DFT results

Formula  System  Theory  Remark  Electronic contribution to the reaction energy [eV]  Δ<sub>r</sub>G at 200 °C, p<sub>i</sub> = 1 bar for every gas [eV]  Δ<sub>r</sub>G at 300 °C, p<sub>i</sub> = 1 bar for every gas [eV]  Δ<sub>r</sub>G at 400 °C, p<sub>i</sub> = 1 bar for every gas [eV]
the reaction Zr(N(CH3)2)4(g) + 3/2 [AlI3]2(g) + 5/2 H2(g) → ZrAl3(s) + 4 CH3NCH2(g) + 9 HI(g)  -  RPBE//rev-vdW-DF2  this method missed its lab check, putting depositions too far uphill  12.72  6.33  5.20  4.08
the reaction Ni(Me-amd)2(g) + 7/2 CH3OH(g) → Ni(s) + 7/2 CO(g) + 2 N2(g) + 8 CH4(g)  Me-amd: N,N'-dimethylacetamidinate  RPBE//rev-vdW-DF2  this method missed its lab check, putting depositions too far uphill  -3.87  -10.55  -11.76  -12.95
reaction MoBr<sub>4</sub>(g) + 4 SiH<sub>2</sub>I<sub>2</sub>(g) → MoSi<sub>2</sub>(s) + 2 SiBr<sub>2</sub>(g) + 8 HI(g), per MoBr<sub>4</sub> consumed  -  RPBE//rev-vdW-DF2  this method missed its lab check, putting depositions too far uphill  4.28  0.95  0.35  -0.26
reaction Pt(CH3)2(cod)(g) + 11 H2(g) → Pt(s) + 10 CH4(g)  cod: 1,5-cyclooctadiene  rev-vdW-DF2  this method missed its lab check, putting depositions too far uphill  -9.92  -7.99  -7.90  -7.76
the reaction Co(CO)3(NO)(g) + 2 SiH2I2(g) → CoSi2(s) + 3 CO(g) + NO(g) + 4 HI(g)  -  optB88-vdW//rev-vdW-DF2  this method missed its lab check, putting depositions too far uphill  5.02  1.61  0.98  0.35
reaction Rh(Me-amd)(CO)2(g) + AlH3(N(CH3)3)(g) → Rh(s) + AlH2(Me-amd)(g) + N(CH3)3(g) + 2 CO(g) + 1/2 H2(g)  Me-amd: N,N'-dimethylacetamidinate  optB88-vdW//rev-vdW-DF2  this method missed its lab check, putting depositions too far uphill  0.48  -1.34  -1.68  -2.01